DFT results

With r²SCAN+rVV10, we obtain for a vertical MoSi$_2$N$_4$/HfSeS heterostructure of monolayers an E$_b$ of 16.8 meV/Å^2, a separation between the two sheets of 3.29 Å and an interfacial dipole of -0.0932 eV.